ScPd5I2 in I4/mmm, No. 139, 2D sheet, 1 layer by PBE+D3(BJ) (remark: doubtful) -> average DOS within approximately ±0.2 eV of the Fermi level 0.533 states/eV per atom
BaTl2 in P63/mmc, No. 194, (10-11) surface plane, 8.0 Å film by PW91 -> average DOS within approximately ±0.2 eV of the Fermi level 0.757 states/eV per atom
body-centered cubic Au, (111) surface plane, 13.1 Å film by GGA-PBEsol -> average DOS within approximately ±0.2 eV of the Fermi level 0.267 states/eV per atom
Li3Au in Fm-3m, No. 225 by rSCAN -> average DOS within approximately ±0.2 eV of the Fermi level 0.307 states/eV per atom, Fermi velocity averaged over the Fermi surface 7.667 10⁵ m/s
rock-salt NbC in Fm-3m, (001) surface, 4.4 Å film by LDA -> average DOS within approximately ±0.2 eV of the Fermi level 0.377 states/eV per atom
Ni3Fe in Pmmn, No. 59, (100) surface plane, 6.0 Å film by GGA-PBEsol -> average DOS within approximately ±0.2 eV of the Fermi level 1.181 states/eV per atom, spin polarisation near the Fermi level -70.08 %, maximum atom-resolved spin moment 2.874 Bohr magnetons
alpha-Ta, (001) surface plane, 16.4 Å film by GGA-PBE -> average DOS within approximately ±0.2 eV of the Fermi level 1.091 states/eV per atom
W2MoSi6 in C2/m, No. 12, (100) surface plane, 3.9 Å film by r²SCAN -> average DOS within approximately ±0.2 eV of the Fermi level 0.781 states/eV per atom